Calculations on the recoil ejection of OH from the surface of hydroxylated m-ZrO₂(001) (7.5 bridging OH nm⁻²) (individual trajectory after a 7.275 eV surface-normal kick toward the vacuum on OH as a whole, linked to the slab by 2 O–Zr bonds, its O located 0.48 Å below the uppermost atom, 1.07 nm² cell at 0 K) with r²SCAN molecular dynamics yield a magnetic moment within the OH's atomic spheres (at 6.06 fs) of 0.00 μB, a magnetic moment within the OH's atomic spheres (at 12.74 fs) of 0.00 μB, a magnetic moment within the OH's atomic spheres (at 20.37 fs) of 0.00 μB, a magnetic moment within the OH's atomic spheres (at 27.59 fs) of 0.00 μB, a magnetic moment within the OH's atomic spheres (at 38.09 fs) of 0.00 μB and a magnetic moment within the OH's atomic spheres (at 49.99 fs) of 0.29 μB.